First-principles data

r²SCAN predicts that the Fe₂Co₃Ge (0001) surface (P3̄m1, no. 164) (terminated by half a layer of Ge over Co) has a work function of 4.64 eV.